Calculated properties

Q: What does r2SCAN give for Ca₂Pd₃Zn [R3̄m]?
A: The bulk resistivity × MFP, c direction is 14.83 10⁻¹⁶ Ω m².

Task: estimate the PBEsol result for ZrMo₃Ge₂ [I4mm].
Answer: bulk resistivity × MFP, c direction 19.67 10⁻¹⁶ Ω m²

Q: What does PBEsol give for ZnSc₂Hf [P4/mmm] (in the MgSc₂Hf lattice) (remark: doubtful: two programs disagree under PBEsol)?
A: The bulk resistivity × MFP, c direction is 31.45 10⁻¹⁶ Ω m².

Task: estimate the r2SCAN result for YHfNb₂Ge₂ [P4mm].
Answer: bulk resistivity × MFP, c direction 18.78 10⁻¹⁶ Ω m²

Q: What does PBEsol give for Ti₃C₂ [P3̄m1]?
A: The bulk resistivity × MFP, c direction is 29.06 10⁻¹⁶ Ω m².

Task: estimate the r2SCAN result for ZrCuSn [P6̄m2].
Answer: bulk resistivity × MFP, c direction 33.20 10⁻¹⁶ Ω m²

Q: What does r2SCAN give for ordered AgGe₀.₅Sn₀.₅ [P4/mmm]?
A: The bulk resistivity × MFP, c direction is 11.76 10⁻¹⁶ Ω m².

Q: What does r2SCAN give for AuAg₂Sn [P3m1]?
A: The bulk resistivity × MFP, c direction is 12.48 10⁻¹⁶ Ω m².

Q: What does PBEsol give for BaPdSn [P6₃/mmc]?
A: The bulk resistivity × MFP, c direction is 25.23 10⁻¹⁶ Ω m².

Q: What does PBEsol give for SrMg2SnSi [I4mm]?
A: The bulk resistivity × MFP, c direction is 25.68 10⁻¹⁶ Ω m², the Poisson's ratio νH in the Hill approximation is 0.280, the vL (polycrystal) is 4.586 km s⁻¹, the polycrystalline transverse sound velocity is 2.536 km s⁻¹ and the Debye temperature from elastic constants is 288.6 K.

Q: What does r2SCAN give for Ta₂W₂Ru [I4/mmm]?
A: The bulk resistivity × MFP, c direction is 16.26 10⁻¹⁶ Ω m².

Q: What does r2SCAN give for LuTa₂Ru₃ [P4/mmm]?
A: The bulk resistivity × MFP, c direction is 25.46 10⁻¹⁶ Ω m².

Task: estimate the r2SCAN result for ZrAu₂Zn [P4/mmm].
Answer: bulk resistivity × MFP, c direction 15.93 10⁻¹⁶ Ω m²

Task: estimate the r2SCAN result for Mg5Ni [P4/mmm].
Answer: bulk resistivity × MFP, c direction 11.86 10⁻¹⁶ Ω m²

Task: estimate the r2SCAN result for Hf₂PdN [R3̄m] (remark: doubtful).
Answer: bulk resistivity × MFP, c direction 25.17 10⁻¹⁶ Ω m²

Q: What does r2SCAN give for CaCuNiP₂ [I4̄m2]?
A: The bulk resistivity × MFP, c direction is 15.85 10⁻¹⁶ Ω m².

Task: estimate the r2SCAN result for NiCuAs [P4/nmm] (on the lattice of NiZnAs).
Answer: bulk resistivity × MFP, c direction 9.219 10⁻¹⁶ Ω m²

Task: estimate the r2SCAN result for Cu2InGa [P4/mmm].
Answer: bulk resistivity × MFP, c direction 11.22 10⁻¹⁶ Ω m²

Task: estimate the r2SCAN result for NiCo₂Sn₂ [P3m1].
Answer: bulk resistivity × MFP, c direction 22.31 10⁻¹⁶ Ω m²

Task: estimate the r2SCAN result for Ta₂RuAl₃ [R3̄m].
Answer: bulk resistivity × MFP, c direction 16.19 10⁻¹⁶ Ω m²

Task: estimate the r2SCAN result for Hf₂Au₃Li [P4mm].
Answer: bulk resistivity × MFP, c direction 43.81 10⁻¹⁶ Ω m²

Q: What does r2SCAN give for Mg₂LaZn₃ [P6/mmm]?
A: The bulk resistivity × MFP, c direction is 13.01 10⁻¹⁶ Ω m².

Task: estimate the r2SCAN result for CuAl₅ [P6̄2m].
Answer: bulk resistivity × MFP, c direction 5.586 10⁻¹⁶ Ω m²

Q: What does PBEsol give for RbAg₅ [P6/mmm]?
A: The bulk resistivity × MFP, c direction is 13.65 10⁻¹⁶ Ω m², the Poisson's ratio νH in the Hill approximation is 0.309, the vL (polycrystal) is 3.528 km s⁻¹, the polycrystalline transverse sound velocity is 1.854 km s⁻¹ and the Debye temperature from elastic constants is 221.6 K.